Crystal & Space group & System & Functional & Result \\
\hline
Pd4GaAl5 & P-3m1 & - & r2SCAN & share of sunlight that a flat surface absorbs 42 %; plasmonic quality −ε1/ε2 at 633 nm 0.25; reflectance at 633 nm 59 %; transmittance of daylight through a film 10 nm thick 32 %; contrast of the reflectance between polarisations at 633 nm 11 points; ratio of the second-greatest to the greatest of the three principal plasma energies 1 \\
orthorhombic AlTe$_5$Tl$_2$Zn & Imm2 & - & r2SCAN+rVV10, for the best-conducting or the mean polarisation & energy of the lowest plasmon for the best-conducting or the mean polarisation 13.14 eV \\
LiIrZnAl & F$\bar{4}$3m, cubic & - & PBEsol & formation energy -0.52 eV per atom \\
Fe$_2$RhGe & F$\bar{4}$3m, cubic & - & r2SCAN & spin polarisation of the current 79 %; lowest plasma frequency of any direction 5.40 eV; highest plasma frequency of any direction 5.40 eV; resistivity times mean free path 10.6 10⁻¹⁶ Ω m²; resistivity times mean free path, along the best axis 10.6 10⁻¹⁶ Ω m²; resistivity times mean free path, along the worst axis 10.6 10⁻¹⁶ Ω m² \\
ScAlGe & Cmcm, orthorhombic & - & r2SCAN & volume 17.9 Å³ per atom \\
CuGa$_2$Si$_2$As$_5$ & P1, triclinic & - & HSE06 & formation energy -0.25 eV per atom \\
MgSnP$_2$ & I$\bar{4}$2d, tetragonal & - & r2SCAN & volume 25.0 Å³ per atom \\
La$_2$ThBe$_3$Si$_3$ & P6$_3$/mmc, hexagonal & - & PBEsol, Reuss's bound at 300 K & Reuss bulk modulus at 300 K by PBEsol 90.9 GPa \\
KHgSb & P6$_3$/mmc, hexagonal & - & optB86b-vdW & density 5.90 g/cm³; energy above competing phases -25 meV/atom; states at Fermi level 0.04 per eV per atom \\
cubic ZrP & - & - & r2SCAN & magnetic moment 0.00 μB per atom \\
LiLuO$_2$ & P$\bar{4}$2$_1$m, tetragonal & - & r2SCAN & density 7.79 g/cm³; cohesive energy 6.05 eV/atom \\
K$_2$Pd$_3$IrTe$_4$ & P$\bar{4}$m2, tetragonal & wavelength: 633, thickness: 10 & r2SCAN & contrast of the reflectance between polarisations at 633 nm 21 points; mean absorption of a small sphere in water from 400 to 700 nm 18.0 μm² per μm³; mean absorption of a small sphere in water from 700 to 1350 nm 23.8 μm² per μm³; mean ε2 of the transitions between bands from 800 to 2500 nm 13.3 \\
Sr$_4$Cd$_3$Se$_7$ & R3, rhombohedral & - & r2SCAN+rVV10 & calculated band gap 1.89 eV \\
NaCuS & P6$_3$/mmc, hexagonal & - & r2SCAN+rVV10 & magnetic moment 0.00 μB per atom \\
BaHgTeS & Cmc2$_1$, orthorhombic & - & HSE06 & calculated band gap 1.41 eV \\
BaAg$_2$Bi$_2$ & P4/nmm, tetragonal & - & HSE06, intrinsic part, bands filled at 300 K & spin Hall conductivity in HSE06 453 ħ/e S/cm; spin Hall conductivity in HSE06 with the spin along its own flow 56 ħ/e S/cm \\